Calculated properties

wurtzite beryllium monosulfide | SCAN0 | theoretical smallest direct gap: 7.300 eV
magnesium boronitride (space group P4/mmm, No. 123), (001) in-plane biaxial strain of +1.5% | DFT-HSE06 | theoretical smallest direct gap: 1.446 eV | energy relative to the unstrained cell: 4.126 meV/atom | mean in-plane stress, positive in tension: 4.012 GPa
ordered InSe<sub>0.75</sub>S<sub>0.25</sub> (space group R3m, No. 160), -0.5% [11-20] uniaxial strain | r2SCAN+D3(BJ)-ATM | theoretical smallest direct gap: 0.954 eV
ordered Si<sub>0.5</sub>Ge<sub>0.5</sub>Cl<sub>2</sub> (space group Pmn2<sub>1</sub>, No. 31), +3% (100) biaxial strain, out-of-plane dimension fixed | r2SCAN+D3(BJ) | theoretical smallest direct gap: 2.277 eV